First-principles data

Compound & Symmetry & Case & Method & Electron affinity [eV] \\
\hline
Pb3S5Sn2 (010) & No. 12 & t_film = 4.2 Å & PBE & 3.2 \\
GeSb4Se4SnTe4 & - & atomically thin sheet & PBEsol & 4.7 \\